## NiAs-type IrSn(11-20) slab, 6.1-Å-thick slab
GGA-PBE results
electron work function: 4.68 eV

## NiAs-type VP(10-10) slab in P63/mmc, 8.0-Å-thick slab
GGA-PBEsol results
electron work function: 4.83 eV

## MnO, slab model of the (001) surface, thickness ≈ 11 Å, Ni substituted for the outermost Mn
GGA-PBEsol results
electron work function: 4.35 eV

## MnRuP2 in P21/m, (001) surface, 6.0 Å film
GGA-PBE results
remark: doubtful
electron work function: 5.10 eV

## CuZn3 in P63/mmc, (0001) surface, 8.6 Å film
GGA-PBE results
electron work function: 4.50 eV

## Li, slab model of the (11-20) surface, thickness ≈ 8 Å, Y substituted for the outermost Li
GGA-PBEsol results
electron work function: 3.13 eV

## CuO(101) slab in P42/mmc, 5.0-Å-thick slab
GGA-PBEsol results
electron work function: 5.65 eV
measured: CuO (C2/c): work function 5.34 eV (photoemission)

## RuO2(110) slab in Pa-3, 6.8-Å-thick slab
r²SCAN results
electron work function: 4.95 eV
measured: RuO2 (P42/mnm): work function 5 eV (approximate, electrode)

## Mo3WTe8, sheet
GGA-PBEsol results
electron work function: 4.49 eV

## C16 Zr2Rh(101) slab, 8.4-Å-thick slab
GGA-PBEsol results
electron work function: 3.80 eV

## GeC5 in P3m1, (11-20) surface, 6.9 Å film
DFT-LDA results
electron work function: 5.01 eV

## MnO2, slab model of the (100) surface, thickness ≈ 9 Å, S substituted for the outermost O
r²SCAN results
electron work function: 6.11 eV

## NaCl-type LuS(110) slab, 11.3-Å-thick slab
GGA-PBEsol results
electron work function: 3.11 eV

## MgFeClI2Br, 2D form
GGA-PBEsol results
electron work function: 5.04 eV

## LaPtGe(110) slab in I41md, 4.6-Å-thick slab
GGA-PBE results
electron work function: 3.06 eV

## In2AsBi in P4mm, 2D form, 3L
PBEsol+D3 results
remark: doubtful
electron work function: 4.24 eV

## TiGeSi(001) slab in C2/c, 10.9-Å-thick slab
GGA-PBE results
electron work function: 3.92 eV

## VWSi4(110) slab in C2/m, 11.9-Å-thick slab
GGA-PBE results
electron work function: 4.94 eV

## β-MoSi2(0001) slab, 4.4-Å-thick slab
HSE results
electron work function: 4.12 eV
measured: MoSi2 (I4/mmm): work function 4.73 eV

## Sn2Si2Ge3C in Cm, (010) surface, 3.9 Å film
GGA-PBEsol results
electron work function: 4.53 eV

## MoPBr in P63mc, 2D form, 4L
DFT-LDA results
remark: doubtful
electron work function: 3.80 eV

## HfTaSe4, 2D form
DFT-LDA results
electron work function: 5.16 eV

## Pb4SnSeTe4(100) slab in Imm2, 6.9-Å-thick slab
GGA-PBE results
remark: doubtful
electron work function: 4.33 eV

## AgCu2AuSn2(100) slab in I4mm, 6.2-Å-thick slab
GGA-PBEsol results
electron work function: 4.45 eV